Simulation summary

triclinic Fe1 O8 S2 Sr1 (space group P-1)
functional: PBEsol+U+V (U and V by linear response)
maximum local magnetic moment (PBEsol+U+V): 3.47 Bohr magnetons